Calculated properties

1. Ag5Ti2F13 in C2/m: LDA (remark: doubtful) hole effective mass (harmonic mean over directions) 3.837 m_0
2. LaCuAsCl in R3m: revPBE hole effective mass (harmonic mean over directions) 1.686 m_0
3. cadmium pyroborate (Cd2B2O5) in P-1, biaxially strained by +0.5% in the (010) plane: PBE (remark: doubtful) hole effective mass (harmonic mean over directions) 4.030 m_0
4. Li4AsH in I4_1/a, -2.25% strain along [001], no Poisson relaxation: PW91 hole effective mass (harmonic mean over directions) 1.024 m_0
5. Zn3V2O8 in Cmce, +2.4% biaxial strain in the (100) plane, other dimensions held: PBE (remark: doubtful) hole effective mass (harmonic mean over directions) 1.603 m_0
6. AuAsP2S7 in C2: PBE hole effective mass (harmonic mean over directions) 0.829 m_0
7. CdAl2Se2Te2 in P1: PW91 hole effective mass (harmonic mean over directions) 0.297 m_0
8. SnSi3O8 in Cmmm, +2% biaxial strain in the (001) plane: PBE hole effective mass (harmonic mean over directions) 1.485 m_0, strain energy per atom 7.844 meV/atom, avg. in-plane stress (+ = tension) 6.832 GPa
9. BaFe2HfO6 in R3, biaxially strained by -3.6% in the (0001) plane: PBEsol (remark: doubtful) hole effective mass (harmonic mean over directions) 2.440 m_0
10. Al3PAs2 in Cm: PBEsol hole effective mass (harmonic mean over directions) 0.267 m_0, ΔE relative to the Imm2 configuration 1.763 meV/atom
11. SnSiO4 in Pc, ε_biax = +2% in the (001) plane, all other strains zero: TPSS (remark: doubtful) hole effective mass (harmonic mean over directions) 4.041 m_0
12. zirconium titanate (ZrTiO4) in I4_1/amd, biaxially strained by +1% in the (100) plane: LDA hole effective mass (harmonic mean over directions) 2.886 m_0
13. GaB2As3 in Imm2, -0.5% biaxial strain in the (001) plane: PBE hole effective mass (harmonic mean over directions) 0.201 m_0, strain energy per atom 0.541 meV/atom, avg. in-plane stress (+ = tension) -1.035 GPa
14. SrZn2P2 in P-3m1, +1.5% [11-20]/[0001] shear strain: LDA hole effective mass (harmonic mean over directions) 0.207 m_0, strain energy per atom 0.573 meV/atom, shear component of the stress tensor 0.635 GPa
15. K2BiAsSnS6 in P3, ε_biax = +3% in the (0001) plane, all other strains zero: r²SCAN hole effective mass (harmonic mean over directions) 1.227 m_0, strain energy per atom 13.82 meV/atom, avg. in-plane stress (+ = tension) 2.639 GPa
16. CsRbAu2 in P4/mmm: PBEsol+D3(BJ) hole effective mass (harmonic mean over directions) 0.202 m_0
17. Cs2CdS2O6 in R-3m: PBE+D3(BJ) (remark: doubtful) hole effective mass (harmonic mean over directions) 5.461 m_0
18. HfZr2TiSe8 in P-4m2: PBEsol+U (remark: doubtful) hole effective mass (harmonic mean over directions) 0.266 m_0
19. Al4P2AsSb in Amm2: PBEsol hole effective mass (harmonic mean over directions) 0.249 m_0
20. NaNbO2S in P4/mmm: PBE (remark: doubtful) hole effective mass (harmonic mean over directions) 0.415 m_0
21. In2Ga2SeTe3 in Fmm2, ε_biax = +3% in the (100) plane, all other strains zero: RPBE hole effective mass (harmonic mean over directions) 0.545 m_0, strain energy per atom 6.588 meV/atom, avg. in-plane stress (+ = tension) 0.681 GPa
22. ScHO2 in Cmc21, at 2 GPa: rev-vdW-DF2 (remark: doubtful) hole effective mass (harmonic mean over directions) 1.104 m_0
23. CdZnS2 in P6_3mc: LDA hole effective mass (harmonic mean over directions) 0.380 m_0
24. Cs2Tl2I3Cl3 in R3m, biaxially strained by +0.5% in the (0001) plane: LDA hole effective mass (harmonic mean over directions) 0.662 m_0
25. Hf2GeSiO8 in I-4m2, on the lattice of Hf2SnSiO8: PBEsol hole effective mass (harmonic mean over directions) 2.381 m_0
26. rock-salt LiCl in Fm-3m: LDA hole effective mass (harmonic mean over directions) 1.200 m_0
27. Na2ZnSnO4 in C2221: PBEsol hole effective mass (harmonic mean over directions) 1.265 m_0
28. SnSi5C6 in P3m1, uniaxially strained by -3% along [1-100]: GLLB-SC hole effective mass (harmonic mean over directions) 0.587 m_0
29. Al2TeSe in R3m: PBE+D3(BJ) hole effective mass (harmonic mean over directions) 0.329 m_0, Hill shear modulus 17.05 GPa, VRH-averaged elastic modulus E 42.56 GPa, elastic constant C11 80.82 GPa, elastic constant C12 20.91 GPa
30. SrMgTi2O6 in P4mm: PBE (remark: doubtful) hole effective mass (harmonic mean over directions) 1.618 m_0
31. In3AlN4 in Pm, -3% biaxial strain in the (001) plane: PBEsol hole effective mass (harmonic mean over directions) 0.179 m_0, strain energy per atom 20.83 meV/atom, avg. in-plane stress (+ = tension) -7.855 GPa
32. Cd3Mg4O7 in Imm2: r²SCAN hole effective mass (harmonic mean over directions) 1.504 m_0